{"compound": "In2AsSb", "space_group": "F-43m", "method": "PET-OMat-S (machine-learned potential)", "ΔE relative to the R3m configuration [meV atom⁻¹]": 0.040}
{"compound": "Pb7Se3Te4", "space_group": "R-3m", "system": "R-3m order with 29% unlike pairs", "method": "MS2", "remark": "doubtful: it includes the strain energy of another functional's geometry", "ΔE relative to the R3m configuration [meV atom⁻¹]": -0.034}
{"compound": "CdK2Cs2AsP", "space_group": "No. 166", "system": "R-3m chemical order, 0% hetero-pairs", "method": "PET-OMAD-S (machine-learned potential)", "ΔE relative to the R3m configuration [meV atom⁻¹]": -0.211}
{"compound": "ordered Mo0.75W0.25Se2", "space_group": "No. 8", "method": "r2SCAN+D3(BJ)", "ΔE relative to the R3m configuration [meV atom⁻¹]": 0.000}